W5Sc [Cmmm] by PET-OMAD-S (machine-learned potential) => atomic volume 16.1 Å³ per atom
Mg3BeTe2S2 [Cm] by r²SCAN+D3(BJ)-ATM (remark: doubtful: it includes the strain energy of another functional's geometry) => energy relative to the composition-weighted average of BeMg3Te4 and BeMg3S4 in their Cm forms 66.28 meV atom⁻¹
VMoNbC3 [Imm2] by PET-OMat-S (machine-learned potential) (remark: without LO-TO splitting) => highest optical phonon frequency at Γ 628 cm^-1
MgCaSe2 [P4/mmm], (100)-plane biaxial strain: -1% by PBEsol on HSE06 bands+SOC => spherically averaged electron mobility μn (300 K) 91.16 cm2/V·s, mean μe in the strained plane at 300 K 94.80 cm2/V·s, 300 K electron mobility, perpendicular to the plane of strain 83.88 cm2/V·s
RbK2OCl [P4/mbm] by DFT (PBEsol) => heat of formation -1.41 eV/atom
Sc3Rb3TeSe5 [Cm] by DFT (PBEsol) => heat of formation -1.54 eV/atom
AlMo2TiC2 [P63/mmc] by LAK => atomic volume 12.4 Å³ per atom
Rh2PtGa [P4/mmm] by DFT (r2SCAN) => product of resistivity and electron mean free path in the ab plane 8.606 10⁻¹⁶ Ω m², product of resistivity and electron mean free path along the c direction 7.142 10⁻¹⁶ Ω m²
K3HF2 [Immm] by DFT-LDA => theoretical band gap Eg 3.70 eV
Zr3Si5 [P-62m] by DFT (r2SCAN) => electron-phonon resistivity at 300 K 54.7 uOhm cm
MgCu2-type Co2La by hybrid DFT (HSE06) => electronic DOS in a window of about ±0.2 eV centered on the Fermi energy 0.829 states/eV per atom, spin polarization near the Fermi level -62.75 %, maximum spin magnetic moment on a single atom 1.568 μB
Nb3AsP2 [P-6m2] by hybrid DFT (HSE06) => atomic volume 16.2 Å³ per atom
Bi3PdZr2 [P-4m2] by hybrid DFT (HSE06) => lowest ω_opt(Γ) (< 0 if imaginary) 49.72 cm^-1
Si3GeC6 [Cm], +0.75% biaxial strain in the (100) plane by DFT (PBEsol) => atomic volume 10.1 Å³ per atom
Co2B [I4/mcm], -0.8% biaxial strain in the (001) plane by DFT (r2SCAN) => lowest ω_opt(Γ) (< 0 if imaginary) 143.4 cm^-1
Rb2Cu2TeSe [Amm2] by DFT (PBEsol) => atomic volume 34.5 Å³ per atom
Pb2BO3Br [P321] by DFT (r2SCAN) (remark: without LO-TO splitting) => highest optical phonon frequency at Γ 1202 cm^-1
Au2La2SbP [P3m1] by hybrid DFT (HSE06) => theoretical band gap Eg 0.00 eV
Zr2TiGeO8 [C222] by TPSS (remark: doubtful: it includes the strain energy of another functional's geometry) => heat of formation -2.88 eV/atom
VZr2C2N [I4/mmm], lattice parameters set to Zr2TaC2N values by DFT-LDA => total magnetic moment per atom 0.03 μ_B/atom
Ga2In3B2P7 [R3m] by PET-OMAD-S (machine-learned potential) => atomic volume 19.7 Å³ per atom
ZnHg2CaS4 [P3m1] by DFT (r2SCAN) => conduction-band effective mass 0.13 m0
MoTiW2Te8 [P-6m2] by rVV10 => electronic DOS in a window of about ±0.4 eV centered on the Fermi energy 0.315 states/eV per atom, Hill-averaged shear modulus GH 22.17 GPa, modulus of elasticity (Hill average) 55.63 GPa, elastic stiffness coefficient c11 97.12 GPa, elastic stiffness coefficient c12 30.96 GPa, elastic stiffness coefficient c13 15.82 GPa
AlGaAg2S4 [I-4] by DFT (PBEsol) => bulk modulus B 74 GPa
AgLi [Fd-3m] by HSE12 => theoretical band gap Eg 0.00 eV
gallium(III) oxide [R-3], P = 6 GPa by HSE06+BSE => refractive index n at 589 nm with electron-hole interaction 1.998 [experimental value: Ga2O3 (C2/m) at ambient pressure: refractive index = 1.92 (at 589 nm)]
SnZn2AuLa [I4mm] by PET-MAD-S 1.6 (machine-learned potential) => lowest ω_opt(Γ) (< 0 if imaginary) 39.44 cm^-1
AuRbKBr3Cl [Pm] by DFT-LDA => electronic DOS in a window of about ±0.4 eV centered on the Fermi energy 0.269 states/eV per atom
Co6SiGe2 [P-62m] by DFT (PBEsol) => lowest ω_opt(Γ) (< 0 if imaginary) 49.67 cm^-1
Sn2Si3Ge3 [Pm], ε_[001] = +1%, uniaxial by SevenNet-0 (machine-learned potential) (remark: without LO-TO splitting) => highest optical phonon frequency at Γ 340 cm^-1
Bi3Ru2Co4Mn3 [Imm2] by MACE-MPA-0 (machine-learned potential) => heat of formation 0.24 eV/atom
LiZnH3 [R-3c] by HISS => hole effective mass (harmonic mean over directions) 2.288 m0, Hill-averaged shear modulus GH 18.83 GPa, modulus of elasticity (Hill average) 45.82 GPa, highest Γ-point phonon frequency of the simulation cell 1719 cm^-1, Hill-averaged Poisson ratio 0.217, polycrystalline longitudinal sound velocity 4.477 km/s